GGA-PBEsol run on ordered TlSn₀.₅Ge₀.₅Cl₃ [P4/mmm, #123] finished: energy of formation = -0.90 eV/atom
optB88-vdW run on GeTe3S [Cm] (remark: doubtful: it includes the strain energy of another functional's geometry) finished: energy of formation = -0.01 eV/atom
MACE-MPA-0 (machine-learned potential) run on Ca2LaTaN4 [I-4m2] finished: energy of formation = -1.17 eV/atom
DFT-LDA run on Mg₆S₂SeTe₃ [Cm, #8] finished: energy of formation = -1.11 eV/atom
GGA-PBE run on CrFe₃ [C2/m, #12] finished: energy of formation = 0.13 eV/atom
SevenNet-0 (machine-learned potential) run on MgHg2ZnTe4 [Pmm2] finished: energy of formation = -0.43 eV/atom
PET-OMat-S (machine-learned potential) run on WTa₇ [P2/m, #10] finished: energy of formation = -0.01 eV/atom
GGA-PBEsol run on ordered W₀.₅Mo₀.₅O₃ [Fm3̄m, #225] finished: energy of formation = -2.02 eV/atom